{"formula": "the gas-phase abstraction GeH4 + O → GeH3 + OH", "xc": "transition-state theory with Eckart tunneling on PW6B95-D3(BJ)//ωB97X-D3(BJ)", "log10 of the bimolecular rate constant in cm³/(molecule·s) at 100 °C (high-pressure limit)": -9.6, "log10 of the bimolecular rate constant in cm³/(molecule·s) at 200 °C (high-pressure limit)": -9.7, "log10 of the bimolecular rate constant in cm³/(molecule·s) at 300 °C (high-pressure limit)": -9.8, "log10 of the bimolecular rate constant in cm³/(molecule·s) at 400 °C (high-pressure limit)": -9.8}
{"formula": "the gas-phase protolysis TiCl4 + HBr → TiBrCl3 + HCl", "xc": "transition-state theory with Eckart tunneling on PW6B95-D3(BJ)//ωB97X-D3(BJ)", "remark": "the same calculation in ωB97M-V missed its lab check on rates", "log10 of the bimolecular rate constant in cm³/(molecule·s) at 100 °C (high-pressure limit)": -20.1, "log10 of the bimolecular rate constant in cm³/(molecule·s) at 200 °C (high-pressure limit)": -18.4, "log10 of the bimolecular rate constant in cm³/(molecule·s) at 300 °C (high-pressure limit)": -17.3, "log10 of the bimolecular rate constant in cm³/(molecule·s) at 400 °C (high-pressure limit)": -16.5}
{"formula": "gas-phase abstraction Rh(EtCp)(cod) + OH → Rh(cyclo[C(CH2CH2)CHCHCHCH])(cod) + H2O", "case": "cod: 1,5-cyclooctadiene", "xc": "transition-state theory with Eckart tunneling on PW6B95-D3(BJ)//ωB97X-D3(BJ)", "remark": "not checked against measurements", "log10 of the bimolecular rate constant in cm³/(molecule·s) at 100 °C (high-pressure limit)": -11.8, "log10 of the bimolecular rate constant in cm³/(molecule·s) at 200 °C (high-pressure limit)": -11.9, "log10 of the bimolecular rate constant in cm³/(molecule·s) at 300 °C (high-pressure limit)": -12.0, "log10 of the bimolecular rate constant in cm³/(molecule·s) at 400 °C (high-pressure limit)": -12.0}
{"formula": "gas-phase reaction Sn(CH3O)2Cl2 + CH3OH → Sn(CH3O)3Cl + HCl", "xc": "transition-state theory with Eckart tunneling on ωB97M-V//ωB97X-D3(BJ)", "remark": "this method missed its lab check on rates", "log10 of the bimolecular rate constant in cm³/(molecule·s) at 100 °C (high-pressure limit)": -20.6, "log10 of the bimolecular rate constant in cm³/(molecule·s) at 200 °C (high-pressure limit)": -19.3, "log10 of the bimolecular rate constant in cm³/(molecule·s) at 300 °C (high-pressure limit)": -18.5, "log10 of the bimolecular rate constant in cm³/(molecule·s) at 400 °C (high-pressure limit)": -17.8}
{"formula": "the gas-phase protolysis Hf(CH3O)4 + N2H4 → Hf(NH2NH)(CH3O)3 + CH3OH", "xc": "transition-state theory with Eckart tunneling on ωB97M-V//ωB97X-D3(BJ)", "remark": "this method missed its lab check on rates", "log10 of the bimolecular rate constant in cm³/(molecule·s) at 100 °C (high-pressure limit)": -15.5, "log10 of the bimolecular rate constant in cm³/(molecule·s) at 200 °C (high-pressure limit)": -15.1, "log10 of the bimolecular rate constant in cm³/(molecule·s) at 300 °C (high-pressure limit)": -14.8, "log10 of the bimolecular rate constant in cm³/(molecule·s) at 400 °C (high-pressure limit)": -14.6}
{"formula": "gas-phase reaction Ta(CH3O)2(OH)3 + H2O → Ta(CH3O)(OH)4 + CH3OH", "xc": "transition-state theory with Eckart tunneling on PBE0-D3(BJ)//ωB97X-D3(BJ)", "remark": "the same calculation in ωB97M-V missed its lab check on rates; overstated, as the saddle lies below the reactants", "log10 of the bimolecular rate constant in cm³/(molecule·s) at 100 °C (high-pressure limit)": -13.7, "log10 of the bimolecular rate constant in cm³/(molecule·s) at 200 °C (high-pressure limit)": -13.7, "log10 of the bimolecular rate constant in cm³/(molecule·s) at 300 °C (high-pressure limit)": -13.6, "log10 of the bimolecular rate constant in cm³/(molecule·s) at 400 °C (high-pressure limit)": -13.6}
{"formula": "gas-phase reaction Zr(N(CH3)2)4 + N2H4 → Zr(N(CH3)2)3(NH2NH) + HN(CH3)2", "xc": "transition-state theory with Eckart tunneling on ωB97M-V//ωB97X-D3(BJ)", "remark": "this method missed its lab check on rates; overstated, as the saddle lies below the reactants", "log10 of the bimolecular rate constant in cm³/(molecule·s) at 100 °C (high-pressure limit)": -13.7, "log10 of the bimolecular rate constant in cm³/(molecule·s) at 200 °C (high-pressure limit)": -14.0, "log10 of the bimolecular rate constant in cm³/(molecule·s) at 300 °C (high-pressure limit)": -14.2, "log10 of the bimolecular rate constant in cm³/(molecule·s) at 400 °C (high-pressure limit)": -14.2}
{"formula": "gas-phase reaction RuClF4 + HCl → RuCl2F3 + HF", "xc": "transition-state theory with Eckart tunneling on r²SCAN-D4//ωB97X-D3(BJ)", "remark": "the same calculation in ωB97M-V missed its lab check on rates; overstated, as the saddle lies below the reactants", "log10 of the bimolecular rate constant in cm³/(molecule·s) at 100 °C (high-pressure limit)": -9.4, "log10 of the bimolecular rate constant in cm³/(molecule·s) at 200 °C (high-pressure limit)": -9.4, "log10 of the bimolecular rate constant in cm³/(molecule·s) at 300 °C (high-pressure limit)": -9.5, "log10 of the bimolecular rate constant in cm³/(molecule·s) at 400 °C (high-pressure limit)": -9.8}
{"formula": "the gas-phase ligand exchange SiBr4 + TiCl4 → SiBr3Cl + TiBrCl3", "xc": "transition-state theory with Eckart tunneling on PBE0-D3(BJ)//ωB97X-D3(BJ)", "remark": "not checked against measurements", "log10 of the bimolecular rate constant in cm³/(molecule·s) at 100 °C (high-pressure limit)": -30.4, "log10 of the bimolecular rate constant in cm³/(molecule·s) at 200 °C (high-pressure limit)": -27.1, "log10 of the bimolecular rate constant in cm³/(molecule·s) at 300 °C (high-pressure limit)": -24.9, "log10 of the bimolecular rate constant in cm³/(molecule·s) at 400 °C (high-pressure limit)": -23.4}
{"formula": "gas-phase oxidative addition Rh(hfac)(CO) + N2H4 → Rh(hfac)(NH2)2(CO)", "case": "hfac: hexafluoroacetylacetonate", "xc": "transition-state theory with Eckart tunneling on PBE0-D3(BJ)//ωB97X-D3(BJ)", "remark": "the same calculation in ωB97M-V missed its lab check on rates; spin-contaminated; may be far slower at low pressure; the pair may be trapped as a complex", "log10 of the bimolecular rate constant in cm³/(molecule·s) at 100 °C (high-pressure limit)": -17.9, "log10 of the bimolecular rate constant in cm³/(molecule·s) at 200 °C (high-pressure limit)": -17.2, "log10 of the bimolecular rate constant in cm³/(molecule·s) at 300 °C (high-pressure limit)": -16.7, "log10 of the bimolecular rate constant in cm³/(molecule·s) at 400 °C (high-pressure limit)": -16.3}
{"formula": "formation of Ta(CH2)(CH3)2Cl2 and HCl from Ta(CH3)3Cl2 and a free Cl atom via gas-phase abstraction", "xc": "transition-state theory with Eckart tunneling on PBE0-D3(BJ)//ωB97X-D3(BJ)", "remark": "not checked against measurements; overstated, as the saddle lies below the reactants", "log10 of the bimolecular rate constant in cm³/(molecule·s) at 100 °C (high-pressure limit)": -9.4, "log10 of the bimolecular rate constant in cm³/(molecule·s) at 200 °C (high-pressure limit)": -9.4, "log10 of the bimolecular rate constant in cm³/(molecule·s) at 300 °C (high-pressure limit)": -9.4, "log10 of the bimolecular rate constant in cm³/(molecule·s) at 400 °C (high-pressure limit)": -9.5}
{"formula": "gas-phase reaction WF6 + PH3 → W(PH2)F5 + HF", "xc": "transition-state theory with Eckart tunneling on ωB97M-V//ωB97X-D3(BJ)", "remark": "this method missed its lab check on rates", "log10 of the bimolecular rate constant in cm³/(molecule·s) at 100 °C (high-pressure limit)": -37.3, "log10 of the bimolecular rate constant in cm³/(molecule·s) at 200 °C (high-pressure limit)": -32.2, "log10 of the bimolecular rate constant in cm³/(molecule·s) at 300 °C (high-pressure limit)": -28.8, "log10 of the bimolecular rate constant in cm³/(molecule·s) at 400 °C (high-pressure limit)": -26.4}
{"formula": "the gas-phase ligand exchange Pt(CH3)Cl(CO)2 + Al(CH3)3 → Pt(CH3)2(CO)2 + Al(CH3)2Cl", "xc": "transition-state theory with Eckart tunneling on r²SCAN-D4//ωB97X-D3(BJ)", "remark": "not checked against measurements; overstated, as the saddle lies below the reactants", "log10 of the bimolecular rate constant in cm³/(molecule·s) at 100 °C (high-pressure limit)": -13.4, "log10 of the bimolecular rate constant in cm³/(molecule·s) at 200 °C (high-pressure limit)": -13.9, "log10 of the bimolecular rate constant in cm³/(molecule·s) at 300 °C (high-pressure limit)": -14.1, "log10 of the bimolecular rate constant in cm³/(molecule·s) at 400 °C (high-pressure limit)": -14.3}
{"formula": "gas-phase silylation Ir(hfac)(CO)2 + Si2H6 → Ir(SiH3)(CO)2 + SiH3OC(CF3)(CHC(CF3)(O))", "case": "hfac: hexafluoroacetylacetonate", "xc": "transition-state theory with Eckart tunneling on PBE0-D3(BJ)//ωB97X-D3(BJ)", "remark": "not checked against measurements", "log10 of the bimolecular rate constant in cm³/(molecule·s) at 100 °C (high-pressure limit)": -25.0, "log10 of the bimolecular rate constant in cm³/(molecule·s) at 200 °C (high-pressure limit)": -22.9, "log10 of the bimolecular rate constant in cm³/(molecule·s) at 300 °C (high-pressure limit)": -21.5, "log10 of the bimolecular rate constant in cm³/(molecule·s) at 400 °C (high-pressure limit)": -20.5}
{"formula": "gas-phase ligand exchange between GeH3Cl and AlH3 to form GeH4 and AlH2Cl", "xc": "transition-state theory with Eckart tunneling on ωB97M-V//ωB97X-D3(BJ)", "remark": "not checked against measurements; overstated, as the saddle lies below the reactants", "log10 of the bimolecular rate constant in cm³/(molecule·s) at 100 °C (high-pressure limit)": -12.9, "log10 of the bimolecular rate constant in cm³/(molecule·s) at 200 °C (high-pressure limit)": -12.9, "log10 of the bimolecular rate constant in cm³/(molecule·s) at 300 °C (high-pressure limit)": -12.8, "log10 of the bimolecular rate constant in cm³/(molecule·s) at 400 °C (high-pressure limit)": -12.8}
{"formula": "gas-phase reaction TaHI4 + H2 → TaH2I3 + HI", "xc": "transition-state theory with Eckart tunneling on r²SCAN-D4//ωB97X-D3(BJ)", "remark": "the same calculation in ωB97M-V missed its lab check on rates", "log10 of the bimolecular rate constant in cm³/(molecule·s) at 100 °C (high-pressure limit)": -30.1, "log10 of the bimolecular rate constant in cm³/(molecule·s) at 200 °C (high-pressure limit)": -26.1, "log10 of the bimolecular rate constant in cm³/(molecule·s) at 300 °C (high-pressure limit)": -23.5, "log10 of the bimolecular rate constant in cm³/(molecule·s) at 400 °C (high-pressure limit)": -21.7}
{"formula": "the gas-phase oxidative addition Ru(PhEt) + HF → RuH(PhEt)F", "case": "PhEt: ethylbenzene", "xc": "transition-state theory with Eckart tunneling on ωB97M-V//ωB97X-D3(BJ) (ωB97X-V for some structures)", "remark": "this method missed its lab check on rates; needs a change of spin, so may be far slower; may be far slower at low pressure; a path in another spin may be far faster", "log10 k (k in cm³ molecule⁻¹ s⁻¹, 100 °C, triplet path, high-pressure limit)": -16.9, "log10 k (k in cm³ molecule⁻¹ s⁻¹, 200 °C, triplet path, high-pressure limit)": -16.0, "log10 k (k in cm³ molecule⁻¹ s⁻¹, 300 °C, triplet path, high-pressure limit)": -15.3, "log10 k (k in cm³ molecule⁻¹ s⁻¹, 400 °C, triplet path, high-pressure limit)": -14.8}
{"formula": "gas-phase reaction Sn(CH3)3I + HI → Sn(CH3)2I2 + CH4", "xc": "transition-state theory with Eckart tunneling on PW6B95-D3(BJ)//ωB97X-D3(BJ)", "remark": "the same calculation in ωB97M-V missed its lab check on rates", "log10 of the bimolecular rate constant in cm³/(molecule·s) at 100 °C (high-pressure limit)": -24.5, "log10 of the bimolecular rate constant in cm³/(molecule·s) at 200 °C (high-pressure limit)": -22.3, "log10 of the bimolecular rate constant in cm³/(molecule·s) at 300 °C (high-pressure limit)": -20.8, "log10 of the bimolecular rate constant in cm³/(molecule·s) at 400 °C (high-pressure limit)": -19.7}
{"formula": "vapor-phase conversion of IrCl(CO)2 into IrH(CH3O)Cl(CO)2 via CH3OH oxidative addition", "xc": "transition-state theory with Eckart tunneling on ωB97M-V//ωB97X-D3(BJ)", "remark": "this method missed its lab check on rates; may be far slower at low pressure; the pair may be trapped as a complex", "log10 of the bimolecular rate constant in cm³/(molecule·s) at 100 °C (high-pressure limit)": -19.8, "log10 of the bimolecular rate constant in cm³/(molecule·s) at 200 °C (high-pressure limit)": -18.8, "log10 of the bimolecular rate constant in cm³/(molecule·s) at 300 °C (high-pressure limit)": -18.0, "log10 of the bimolecular rate constant in cm³/(molecule·s) at 400 °C (high-pressure limit)": -17.4}
{"formula": "gas-phase reaction W(CH3O)Br4 + CH3OH → W(CH3O)2Br3 + HBr", "xc": "transition-state theory with Eckart tunneling on ωB97M-V//ωB97X-D3(BJ)", "remark": "this method missed its lab check on rates; overstated, as the saddle lies below the reactants; strong spin-orbit coupling is left out", "log10 of the bimolecular rate constant in cm³/(molecule·s) at 100 °C (high-pressure limit)": -12.8, "log10 of the bimolecular rate constant in cm³/(molecule·s) at 200 °C (high-pressure limit)": -13.3, "log10 of the bimolecular rate constant in cm³/(molecule·s) at 300 °C (high-pressure limit)": -13.6, "log10 of the bimolecular rate constant in cm³/(molecule·s) at 400 °C (high-pressure limit)": -13.7}
{"formula": "gas-phase reaction MoOCl2I2 + HI → MoOClI3 + HCl", "xc": "transition-state theory with Eckart tunneling on ωB97M-V//ωB97X-D3(BJ)", "remark": "this method missed its lab check on rates", "log10 of the bimolecular rate constant in cm³/(molecule·s) at 100 °C (high-pressure limit)": -21.3, "log10 of the bimolecular rate constant in cm³/(molecule·s) at 200 °C (high-pressure limit)": -19.8, "log10 of the bimolecular rate constant in cm³/(molecule·s) at 300 °C (high-pressure limit)": -18.7, "log10 of the bimolecular rate constant in cm³/(molecule·s) at 400 °C (high-pressure limit)": -18.0}
{"formula": "the gas-phase protolysis Mo(CH2CHCH2)4 + HCl → Mo(CH2CHCH2)3Cl + CH3CHCH2", "xc": "transition-state theory with Eckart tunneling on PBE0-D3(BJ)//ωB97X-D3(BJ)", "remark": "the same calculation in ωB97M-V missed its lab check on rates", "log10 of the bimolecular rate constant in cm³/(molecule·s) at 100 °C (high-pressure limit)": -23.0, "log10 of the bimolecular rate constant in cm³/(molecule·s) at 200 °C (high-pressure limit)": -20.9, "log10 of the bimolecular rate constant in cm³/(molecule·s) at 300 °C (high-pressure limit)": -19.4, "log10 of the bimolecular rate constant in cm³/(molecule·s) at 400 °C (high-pressure limit)": -18.4}
{"formula": "gas-phase reaction Ta(OH)2Br3 + H2O → Ta(OH)3Br2 + HBr", "xc": "transition-state theory with Eckart tunneling on r²SCAN-D4//ωB97X-D3(BJ)", "remark": "the same calculation in ωB97M-V missed its lab check on rates; a lower saddle may exist", "log10 of the bimolecular rate constant in cm³/(molecule·s) at 100 °C (high-pressure limit)": -12.8, "log10 of the bimolecular rate constant in cm³/(molecule·s) at 200 °C (high-pressure limit)": -13.1, "log10 of the bimolecular rate constant in cm³/(molecule·s) at 300 °C (high-pressure limit)": -13.3, "log10 of the bimolecular rate constant in cm³/(molecule·s) at 400 °C (high-pressure limit)": -13.4}
{"formula": "gas-phase ligand exchange between SnCl2 and BBr3 to form SnBrCl and BBr2Cl", "xc": "transition-state theory with Eckart tunneling on ωB97M-V//ωB97X-D3(BJ)", "remark": "not checked against measurements; overstated, as the saddle lies below the reactants", "log10 of the bimolecular rate constant in cm³/(molecule·s) at 100 °C (high-pressure limit)": -13.1, "log10 of the bimolecular rate constant in cm³/(molecule·s) at 200 °C (high-pressure limit)": -13.5, "log10 of the bimolecular rate constant in cm³/(molecule·s) at 300 °C (high-pressure limit)": -13.8, "log10 of the bimolecular rate constant in cm³/(molecule·s) at 400 °C (high-pressure limit)": -14.0}
{"formula": "gas-phase reaction Mo(N(CH3)2)4 + C6H5OH → Mo(OC6H5)(N(CH3)2)3 + HN(CH3)2", "case": "second reactant: a molecular model of a phenolic hydroxyl; surface modeled: an oxidised carbon mask, or a resist", "xc": "transition-state theory with Eckart tunneling on PW6B95-D3(BJ)//ωB97X-D3(BJ)", "remark": "not checked against measurements; overstated, as the saddle lies below the reactants", "log10 of the bimolecular rate constant in cm³/(molecule·s) at 100 °C (high-pressure limit)": -14.8, "log10 of the bimolecular rate constant in cm³/(molecule·s) at 200 °C (high-pressure limit)": -15.0, "log10 of the bimolecular rate constant in cm³/(molecule·s) at 300 °C (high-pressure limit)": -15.1, "log10 of the bimolecular rate constant in cm³/(molecule·s) at 400 °C (high-pressure limit)": -15.1}
{"formula": "gas-phase protolysis Ru(dmpd)2 + CH3OH → Ru(CH3O)(dmpd) + Hdmpd", "case": "Hdmpd: 2,4-dimethyl-1,3-pentadiene, dmpd: 2,4-dimethylpentadienyl", "xc": "transition-state theory with Eckart tunneling on PW6B95-D3(BJ)//ωB97X-D3(BJ)", "remark": "the same calculation in ωB97M-V missed its lab check on rates", "log10 of the bimolecular rate constant in cm³/(molecule·s) at 100 °C (high-pressure limit)": -25.1, "log10 of the bimolecular rate constant in cm³/(molecule·s) at 200 °C (high-pressure limit)": -22.8, "log10 of the bimolecular rate constant in cm³/(molecule·s) at 300 °C (high-pressure limit)": -21.4, "log10 of the bimolecular rate constant in cm³/(molecule·s) at 400 °C (high-pressure limit)": -20.3}
{"formula": "the gas-phase ligand exchange RuH(O)F3 + SiH4 → RuH2(O)F2 + SiH3F", "xc": "transition-state theory with Eckart tunneling on PBE0-D3(BJ)//ωB97X-D3(BJ)", "remark": "not checked against measurements; a species has a lower, rearranged form", "log10 of the bimolecular rate constant in cm³/(molecule·s) at 100 °C (high-pressure limit)": -21.2, "log10 of the bimolecular rate constant in cm³/(molecule·s) at 200 °C (high-pressure limit)": -19.6, "log10 of the bimolecular rate constant in cm³/(molecule·s) at 300 °C (high-pressure limit)": -18.5, "log10 of the bimolecular rate constant in cm³/(molecule·s) at 400 °C (high-pressure limit)": -17.7}
{"formula": "gas-phase protolysis MnCp2 + HCOOH → Mn(HCOO)Cp + CpH", "xc": "transition-state theory with Eckart tunneling on r²SCAN-D4//ωB97X-D3(BJ)", "remark": "the same calculation in ωB97M-V missed its lab check on rates; a ground state's spin is unsure", "log10 of the bimolecular rate constant in cm³/(molecule·s) at 100 °C (high-pressure limit)": -10.5, "log10 of the bimolecular rate constant in cm³/(molecule·s) at 200 °C (high-pressure limit)": -11.3, "log10 of the bimolecular rate constant in cm³/(molecule·s) at 300 °C (high-pressure limit)": -11.8, "log10 of the bimolecular rate constant in cm³/(molecule·s) at 400 °C (high-pressure limit)": -12.2}
{"formula": "the gas-phase ligand exchange Nb(C2H5)F4 + Zn(C2H5)2 → Nb(C2H5)2F3 + Zn(C2H5)F", "xc": "transition-state theory with Eckart tunneling on PBE0-D3(BJ)//ωB97X-D3(BJ)", "remark": "not checked against measurements; overstated, as the saddle lies below the reactants", "log10 of the bimolecular rate constant in cm³/(molecule·s) at 100 °C (high-pressure limit)": -16.5, "log10 of the bimolecular rate constant in cm³/(molecule·s) at 200 °C (high-pressure limit)": -15.9, "log10 of the bimolecular rate constant in cm³/(molecule·s) at 300 °C (high-pressure limit)": -15.8, "log10 of the bimolecular rate constant in cm³/(molecule·s) at 400 °C (high-pressure limit)": -15.8}
{"formula": "the gas-phase protolysis SiH3N(CH3)2 + CH3SH → SiH2(N(CH3)2)(SCH3) + H2", "xc": "transition-state theory with Eckart tunneling on r²SCAN-D4//ωB97X-D3(BJ)", "remark": "the same calculation in ωB97M-V missed its lab check on rates", "log10 of the bimolecular rate constant in cm³/(molecule·s) at 100 °C (high-pressure limit)": -33.2, "log10 of the bimolecular rate constant in cm³/(molecule·s) at 200 °C (high-pressure limit)": -29.4, "log10 of the bimolecular rate constant in cm³/(molecule·s) at 300 °C (high-pressure limit)": -26.8, "log10 of the bimolecular rate constant in cm³/(molecule·s) at 400 °C (high-pressure limit)": -25.0}
{"formula": "gas-phase reaction WOCl4 + PH3 → WO(PH2)Cl3 + HCl", "xc": "transition-state theory with Eckart tunneling on PW6B95-D3(BJ)//ωB97X-D3(BJ)", "remark": "the same calculation in ωB97M-V missed its lab check on rates", "log10 of the bimolecular rate constant in cm³/(molecule·s) at 100 °C (high-pressure limit)": -23.3, "log10 of the bimolecular rate constant in cm³/(molecule·s) at 200 °C (high-pressure limit)": -21.3, "log10 of the bimolecular rate constant in cm³/(molecule·s) at 300 °C (high-pressure limit)": -19.9, "log10 of the bimolecular rate constant in cm³/(molecule·s) at 400 °C (high-pressure limit)": -18.8}
{"formula": "the gas-phase oxidative addition Ir(Me-amd)(CO)2 + CH3OH → IrH(Me-amd)(CH3O)(CO)2", "case": "Me-amd: N,N'-dimethylacetamidinate", "xc": "transition-state theory with Eckart tunneling on r²SCAN-D4//ωB97X-D3(BJ)", "remark": "the same calculation in ωB97M-V missed its lab check on rates; may be far slower at low pressure", "log10 of the bimolecular rate constant in cm³/(molecule·s) at 100 °C (high-pressure limit)": -31.9, "log10 of the bimolecular rate constant in cm³/(molecule·s) at 200 °C (high-pressure limit)": -28.4, "log10 of the bimolecular rate constant in cm³/(molecule·s) at 300 °C (high-pressure limit)": -26.0, "log10 of the bimolecular rate constant in cm³/(molecule·s) at 400 °C (high-pressure limit)": -24.3}